[PBE] Pd₃Co₃Fe₂ (Fmmm, orthorhombic): calculated band gap = 0.00 eV
[r2SCAN] NiCu (Cmmm) (remark: doubtful: it includes the strain energy of another functional's geometry): energy relative to the P4/mmm structure = 13.37 meV/atom
[PBE+U] Ni₂NaK₂F₇ (I4/mmm, tetragonal): net moment = 0.00 μB per atom
[r2SCAN] Sn₃Ag₁₂Sb (Pmm2, orthorhombic), -0.8% uniaxial strain along [001]: lattice constant a = 4.819 Å, lattice constant b = 6.081 Å, lattice constant c = 10.34 Å, density = 9.709 g/cm³, mean distance to the nearest neighbour = 2.949 Å, shortest distance from Sn to its first shell of neighbours = 2.943 Å
[PBE] LaYB4C4 (P4/m): volume = 11.0 Å³ per atom
[PBEsol] Cd5Sn (R32), +1% biaxial strain in the (0001) plane: volume = 22.2 Å³ per atom
[PBEsol] TaNbCN (P3m1), -3.6% biaxial strain in the (10-10) plane: lattice constant c = 5.647 Å, density = 9.502 g/cm³, mean distance to the nearest neighbour = 2.009 Å, shortest distance from N to its first shell of neighbours = 2.017 Å, longest distance from N to its first shell of neighbours = 2.075 Å, strain normal to the (10-10) plane = 5.994 %
[GFN1-xTB (tight binding)] Al₂Ga₄PAs₅ (Cm, monoclinic), +1.5% biaxial strain in the (100) plane: volume = 23.5 Å³ per atom
[PBEsol] B2AlN3 (I-4m2): energy of formation = -1.10 eV per atom
[LDA] Co2Ag3Cu (P2/m): density of states within about 0.2 eV of the Fermi level = 0.902 states/eV per atom, spin polarisation near the Fermi level = -68.18 %, largest spin moment on one atom = 1.751 μB
[PET-OMat-S+D3(BJ) (machine-learned potential)] SnSSe (P3̄m1, trigonal), -0.8% biaxial strain in the (0001) plane: volume = 23.9 Å³ per atom
[PET-MAD-S 1.6 (machine-learned potential)] GaY₃P₄ (Pm3̄m, cubic): bulk modulus = 82 GPa